Simulation summary

Within GGA-PBEsol, the (0 1 0) facet of HfTiO4 (Pc) (10.5 Å slab) is found to have an average distance from each atom to its closest neighbor of 1.895 Å, a slab thickness between the outermost nuclei of 9.554 Å and a shortest interatomic distance of 1.824 Å.
The (0 1 0) facet of Co4HfZrSi4 (C2/m) (7.5 Å slab) was studied in GGA-PBE, where its average distance from each atom to its closest neighbor equals 2.339 Å, its slab thickness between the outermost nuclei equals 5.942 Å and its shortest interatomic distance equals 2.205 Å.
Within GGA-PBE, a slab cut parallel to the (110) plane of InSb (thickness ≈ 9 Å, P substituted for the outermost Sb) is found to have an average distance from each atom to its closest neighbor of 2.672 Å, a thickness excluding van der Waals radii of 6.819 Å and a nearest-neighbour distance from a substitution site to the rest of the slab of 2.577 Å.
Within r2SCAN meta-GGA, the (3 1 1) facet of antifluorite Mg2Ge (Fm-3m) (17.3 Å slab) is found to have an average distance from each atom to its closest neighbor of 2.650 Å, a slab thickness between the outermost nuclei of 15.79 Å and a shortest interatomic distance of 2.470 Å.
Within GGA-PBE, the (0001) facet of Cu2Al3 (P-3m1) (15.2 Å slab) is found to have an average distance from each atom to its closest neighbor of 2.499 Å, a slab thickness between the outermost nuclei of 13.71 Å and a shortest interatomic distance of 2.445 Å.
Within GGA-PBE, the (0 0 1) facet of SrPtIn2 (Cmcm) (16.0 Å slab) is found to have an average distance from each atom to its closest neighbor of 2.887 Å, a slab thickness between the outermost nuclei of 15.12 Å and a shortest interatomic distance of 2.792 Å.
Within GGA-PBE, a (11-20) film of MoN (about 9 Å thick, with Nb for the outermost Mo) is found to have an average distance from each atom to its closest neighbor of 2.132 Å, a thickness excluding van der Waals radii of 7.052 Å and a nearest-neighbour distance from a substitution site to the rest of the slab of 2.079 Å.
The (001) surface of Ru2Al3 (I4/mmm) (21.4 Å film) was studied in GGA-PBEsol, where its average distance from each atom to its closest neighbor equals 2.523 Å, its slab thickness between the outermost nuclei equals 19.62 Å and its shortest interatomic distance equals 2.467 Å.
Within GGA-PBEsol, a 2D sheet of WMoSO3 is found to have an average distance from each atom to its closest neighbor of 2.077 Å, a thickness excluding van der Waals radii of 2.888 Å, an a-axis length of 2.888 Å, a unit-cell parameter b of 4.968 Å, a mean separation ⟨d⟩ between oxygen and its 3 closest neighbors of 2.042 Å and a mean separation ⟨d⟩ between sulfur and its 3 closest neighbors of 2.366 Å.
The (0 0 1) facet of ZrS2 (P21/c) (6.2 Å slab) was studied in GGA-PBEsol, where its average distance from each atom to its closest neighbor equals 2.423 Å, its slab thickness between the outermost nuclei equals 5.575 Å and its shortest interatomic distance equals 2.290 Å.
The (1 0 0) facet of ZrTiSi2 (Pmn21) (5.6 Å slab) was studied in GGA-PBE, where its average distance from each atom to its closest neighbor equals 2.503 Å, its slab thickness between the outermost nuclei equals 3.920 Å and its shortest interatomic distance equals 2.396 Å.
The (1 0 0) facet of Cd5Se3Te2 (Imm2) (9.0 Å slab) was studied in GGA-PBE, where its average distance from each atom to its closest neighbor equals 2.667 Å, its slab thickness between the outermost nuclei equals 7.508 Å and its shortest interatomic distance equals 2.617 Å.